Calculated properties

In₂O₃ in the amorphous state, In atom (bonded to 5 O at 2.05 to 2.26 Å), melt-quench model no. 5, without defects by LAK on r²SCAN geometries (remark: such values missed their lab check, which had only other elements; a learned potential made the glass) → quadrupole coupling C_Q of ¹¹⁵In 207 MHz
post-reactive complex in the gas-phase reaction of Ru(OH)₂F₃ with H₂O to give Ru(OH)₃F₂ and HF, calculated as a doublet by r²SCAN-D4//ωB97X-D3(BJ) (remark: not checked against measurements) → enthalpy at 298 K relative to the separated reactants -77.4 kJ/mol